triclinic FeLi₆Ni₉O₂₀ in P1̄, #2 was studied in r²SCAN+U, where its elastic shear modulus equals 54 GPa and its E equals 137 GPa. orthorhombic Ir₅V in Cmmm, #65 was studied in r²SCAN, where its elastic shear modulus equals 224 GPa and its E equals 555 GPa. rhombohedral O₈Ru₂Sr in R3̄, #148 was studied in r²SCAN, where its elastic shear modulus equals 14 GPa and its E equals 34 GPa. Within PBEsol, monoclinic Co₅Rh in Cm, #8 is found to have an elastic shear modulus of 117 GPa and an E of 302 GPa. tetragonal Cu₂Si₂Th in I4/mmm, #139 was studied in r²SCAN, where its elastic shear modulus equals 79 GPa and its E equals 199 GPa. Within r²SCAN, hexagonal Bi₂FeGd₆ in P6̄2m, #189 is found to have an elastic shear modulus of 30 GPa and an E of 76 GPa. tetragonal As₂Mn₂Ra in I4/mmm, #139 was studied in r²SCAN, where its elastic shear modulus equals 31 GPa and its E equals 77 GPa. quartz-type gallium arsenate was studied in r²SCAN, where its elastic shear modulus equals 23 GPa and its E equals 58 GPa. orthorhombic Co₆FeGa₅ in Cmmm, #65 was studied in r²SCAN, where its elastic shear modulus equals 95 GPa and its E equals 243 GPa. Within r²SCAN+U, orthorhombic Cr₂O₆Ra in Cmcm, #63 is found to have an elastic shear modulus of 24 GPa and an E of 61 GPa. Within r²SCAN, monoclinic O₅TeZn₂ in P2₁, #4 is found to have an elastic shear modulus of 55 GPa and an E of 141 GPa. Y3Ni4B4C3 in I4/mmm was studied in r²SCAN, where its elastic shear modulus equals 88 GPa and its E equals 228 GPa. monoclinic Hf₂N₄Zr₃ in C2/m, #12 was studied in r²SCAN, where its elastic shear modulus equals 120 GPa and its E equals 306 GPa. Within r²SCAN, orthorhombic B₃CoMn in Cmcm, #63 is found to have an elastic shear modulus of 164 GPa and an E of 402 GPa. Within r²SCAN, cubic ordered W₀.₈₇₅Mo₀.₁₂₅ in Im3̄m, #229 is found to have an elastic shear modulus of 156 GPa and an E of 401 GPa. Within r²SCAN, orthorhombic IrSr₃ in Pnma, #62 is found to have an elastic shear modulus of 13 GPa and an E of 33 GPa. Within r²SCAN, monoclinic CHf₄O in P2₁/c, #14 is found to have an elastic shear modulus of 109 GPa and an E of 272 GPa. Within LDA, rhombohedral Pd₂Y₃ in R3̄, #148 is found to have an elastic shear modulus of 11 GPa and an E of 33 GPa. olivine-type GeNaO₄Tm was studied in r²SCAN, where its elastic shear modulus equals 54 GPa and its E equals 137 GPa. trigonal Sb₂Sc₃Se in P3̄m1, #164 was studied in r²SCAN+rVV10, where its elastic shear modulus equals 48 GPa and its E equals 118 GPa. Sc2ZnN in P63/mmc was studied in PBEsol, where its elastic shear modulus equals 41 GPa and its E equals 109 GPa. Within r²SCAN, tetragonal Ga₃Ru₄V in I4/mmm, #139 is found to have an elastic shear modulus of 111 GPa and an E of 290 GPa. Within r²SCAN, YMn2Si2 in I4/mmm is found to have an elastic shear modulus of 90 GPa and an E of 219 GPa. monoclinic InO₉Ta₃ in P2₁/m, #11 was studied in r²SCAN+rVV10, where its elastic shear modulus equals 67 GPa and its E equals 174 GPa. tetragonal O₄SnTi in P4̄2₁m, #113 was studied in r²SCAN+U, where its elastic shear modulus equals 108 GPa and its E equals 277 GPa. hexagonal AuC₃Nb₂Ta₂ in P6₃/mmc, #194 was studied in r²SCAN, where its elastic shear modulus equals 94 GPa and its E equals 251 GPa. monoclinic Al₃F₂KMg₂O₁₀Si₂ in C2, #5 was studied in r²SCAN, where its elastic shear modulus equals 38 GPa and its E equals 95 GPa. Within r²SCAN, cubic Cr₂CuTe₄ in Fd3̄m, #227 is found to have an elastic shear modulus of 23 GPa and an E of 61 GPa. Within r²SCAN+rVV10, tetragonal Ni₂SbTb₅ in I4/mcm, #140 is found to have an elastic shear modulus of 25 GPa and an E of 67 GPa. monoclinic Co₄Ga₁₁Zn in P2/m, #10 was studied in r²SCAN, where its elastic shear modulus equals 67 GPa and its E equals 169 GPa. Within r²SCAN, Sc2HgN in P63/mmc is found to have an elastic shear modulus of 60 GPa and an E of 154 GPa. Within r²SCAN+D4, triclinic Al₂(C₈H₂₂N₂)(PO₄)₂F₂ in P1̄, #2 is found to have an elastic shear modulus of 9 GPa and an E of 22 GPa.